Computed values

Crystal; Case; Method; Remark; Rigid-separation work at the weakest cleavage plane [J/m^2]; Work of separation after relaxation at the weakest rigid cleavage plane [J/m^2]
bcc tungsten (110) junction with an approximately 5 Å thick melt-quenched TiN film at the interface; mean over 3 small models, layers listed bottom up, close-packed rows aligned; r2SCAN meta-GGA; "this method missed its lab check; a learned potential made the glass; the film has reacted with the leads"; 5.07; 3.90